r²SCAN+rVV10 run on CuCl(110), ligand transfer Cl* + SiI(CH3)3 → I* + SiCl(CH3)3, which hands I to a top Cu atom (originally bonded to 3 Cl), 1.60 nm² cell (remark: the whole slab distorted, so it may not be the real surface) finished: zero-point correction to the activation barrier from the adsorbed state = 0.00 eV, zero-point correction to the apparent activation barrier, measured from the separated reactants = 0.02 eV, zero-point energy correction to the pre-reaction adsorption energy = 0.02 eV, difference in zero-point vibrational energy between the separated products and the separated reactants = 0.00 eV